[rev-vdW-DF2] Al(CH3)2Cl adsorbed on Al-terminated θ-CuAl2(001) precovered with 3.8 (Cp) per nm², 1.83 nm² cell (remark: the surface itself rearranges; an adsorbed state may be short-lived; the search may have missed a lower arrangement of the layer): Al–C bond distance in the adsorbate = 1.97 Å, Al–Cl bond distance in the adsorbate = 2.21 Å
[rev-vdW-DF2] Al(C2H5)3_ad on the CoAl(110) facet terminated by both Al and Co and already bearing C2H5 at a surface density of 4.4 nm⁻², 0.91 nm² surface supercell (remark: an adsorbed state may be short-lived; it may split as it lands): Al–C bond distance in the adsorbate = 1.98 Å, C–C bond length in the adsorbate = 1.54 Å